Calculated properties

crystal	case	method	remark	result
hydroxylated α-Al2O3(0001), with 15.3 bridging OH per nm²	band of the Mo-F stretch of F bonded to Mo (the higher in wavenumber of 2 such; one mode per cell) at the reacting site after the step O-H* + MoF6 → O-MoF5* + HF, 1.4 nm² cell	PBEsol	not checked against measurements; the product may have lower forms; rough, from few k-points	infrared intensity (per cell, summed over both in-plane directions) 41 km/mol
amorphous InGaZnO<sub>4</sub> with 6.9 OH/nm²	band of the Ga-O stretch of O bonded to Ga and Si (mixed with the antisymmetric Si-Cl stretch of Cl bonded to Si; one mode per cell) at the reacting site before the step O-H* + O-Si(SiCl3)Cl2* → (O)2Si(SiCl3)Cl* + HCl (earlier: Si2Cl6 binds at O-H and loses Cl as HCl; SiCl3 = trichlorosilyl), 1.2 nm² cell	r2SCAN+rVV10	not checked against measurements; one small patch, and a learned potential made the glass	infrared intensity (per cell, field normal to the surface) 85 km/mol
W(110) with no preadsorbed species	band of the Ru-C stretch of C bonded to O, Ru and two W (the lower in wavenumber of 2 such; one mode per cell) at the reacting site after the step Ru(dmbd)(CO)3 → Ru(dmbd)(CO)2* + CO* (dmbd = 2,3-dimethylbutadiene), 1.1 nm² cell	r2SCAN+rVV10	not checked against measurements; the product may have lower forms	infrared intensity (per cell, field normal to the surface) 0.3 km/mol
amorphous SiO<sub>2</sub> with 4.1 OH/nm²	band of the bend of OH bonded to Si (mixed with the Si-O stretch of OH bonded to Si; 2 modes per cell) at the reacting site after the step O-H* + O-HfI3* → (O)2HfI2* + HI (earlier: HfI4 binds at O-H and loses I as HI), 1.5 nm² cell	PBEsol	not checked against measurements; one small patch, and a learned potential made the glass; the product may have lower forms; less sure, as it couples to atoms that were held	infrared intensity (per cell, field normal to the surface) 35 km/mol